Computed values

| Crystal | Space group | System | Method | Calculated E$_{g}$^dir (G0W0, no excitonic effects) [eV] |
|---|---|---|---|---|
| K$_{2}$Si$_{2}$O$_{5}$ | Aea2, orthorhombic | gap: G0W0 | G0W0@r²SCAN | 7.68 |
| P$_{8}$O$_{17}$ | Pm, monoclinic | gap: G0W0 | G0W0@r²SCAN | 5.96 |
| Cs$_{2}$Ge$_{2}$O$_{5}$ | Cc, monoclinic | gap: G0W0 | G0W0@r²SCAN | 6.07 |
| Na$_{2}$TiO$_{3}$ (sodium titanium oxide) | C2/c, monoclinic | gap: G0W0 | G0W0@r²SCAN | 6.34 |
| Li$_{3}$PO$_{2}$S$_{2}$ | P2$_{1}$/c, monoclinic | gap: G0W0 | G0W0@r²SCAN | 6.33 |